First-principles data

| Crystal | Case | Functional | Remark | Result |
|---|---|---|---|---|
| a shorted capacitor of tetragonal (P42/nmc) ZrO2 (100) between Si-ended CoSi2(001) electrodes | 8 cation planes thick, clamped to the polar phase's lattice, pseudocubic indices, fourfold axis in the plane along the polar phase's long axis, fluorite-type CoSi2 strained to fit the film, abrupt single-domain model, at the wider of its two interfaces | r²SCAN+rVV10 | not checked against measurements; the film's middle turned polar; the film reconstructed here | areal density of O(film)–Si(electrode) contacts 7.5 per nm²; min. contact length (film O to electrode Si) 1.68 Å; average O(film)–Si(electrode) bond length 1.68 Å; areal density of Zr(film)–Si(electrode) contacts 30.0 per nm²; min. contact length (film Zr to electrode Si) 2.95 Å; average Zr(film)–Si(electrode) bond length 3.09 Å |
| metal-ferroelectric-metal stack of (001)-oriented Pca2_1 Hf$_{0.5}$Zr$_{0.5}$O$_2$ and Si-terminated WSi$_2$(001) at zero bias | 8 cation planes thick, ordered alloy, tetragonal WSi2 strained to fit the film, abrupt single-domain model, polarization counted from cubic fluorite, at the interface that the polarization points away from | r²SCAN+rVV10 | not checked against measurements | areal density of O(film)–Si(electrode) contacts 7.6 per nm²; min. contact length (film O to electrode Si) 1.66 Å; average O(film)–Si(electrode) bond length 1.68 Å; areal density of O(film)–W(electrode) contacts 1.9 per nm²; min. contact length (film O to electrode W) 2.32 Å; average O(film)–W(electrode) bond length 2.32 Å |
| metal-ferroelectric-metal stack of (001)-oriented Pca2_1 Hf$_{0.5}$Zr$_{0.5}$O$_2$ and Si-terminated CoSi$_2$(001) at zero bias | 10 cation planes thick, ordered alloy, fluorite-type CoSi2 strained to fit the film, abrupt single-domain model, polarization counted from cubic fluorite, at the interface that the polarization points away from | r²SCAN+rVV10 | not checked against measurements; the electrode is strained by up to 5.1% | areal density of O(film)–Si(electrode) contacts 7.6 per nm²; min. contact length (film O to electrode Si) 1.68 Å; average O(film)–Si(electrode) bond length 1.68 Å; areal density of Zr(film)–Si(electrode) contacts 7.6 per nm²; min. contact length (film Zr to electrode Si) 3.15 Å; average Zr(film)–Si(electrode) bond length 3.25 Å |
| capacitor at V = 0 (film: wurtzite ZnO (0001), both electrodes: NiSi$_2$ (111) with Si termination) | 8 cation planes thick, fluorite-type NiSi2 strained to fit the film, abrupt single-domain model, at the interface that the polarization points away from | r²SCAN+rVV10 | not checked against measurements | areal density of O(film)–Si(electrode) contacts 8.3 per nm²; min. contact length (film O to electrode Si) 1.78 Å; average O(film)–Si(electrode) bond length 1.78 Å |
| shorted MIM structure with silicon-terminated CoSi$_2$(001) plates and a (100)-oriented P42/nmc HfO$_2$ dielectric | 8 cation planes thick, clamped to the polar phase's lattice, pseudocubic indices, fourfold axis in the plane along the polar phase's long axis, fluorite-type CoSi2 strained to fit the film, abrupt single-domain model, at the narrower of its two interfaces | r²SCAN+rVV10 | not checked against measurements; the electrode is strained by up to 5.6%; the film's middle turned polar; the film reconstructed here | areal density of O(film)–Si(electrode) contacts 7.6 per nm²; min. contact length (film O to electrode Si) 1.69 Å; average O(film)–Si(electrode) bond length 1.69 Å; areal density of Hf(film)–Si(electrode) contacts 30.6 per nm²; min. contact length (film Hf to electrode Si) 2.93 Å; average Hf(film)–Si(electrode) bond length 3.06 Å |